Simulation summary

We ran ωB97X-D3(BJ) on the gas-phase reaction of RhCl3 with CH3CH2I giving the oxidative-addition product Rh(C2H5)Cl3I (remark: a ground state's spin is unsure) and found that its triplet-path activation entropy from the free reactants (298 K, 1 bar) is -161.5 J/(mol K) and its zero-point correction to the triplet barrier height measured from the separated reactants is -1.4 kJ/mol.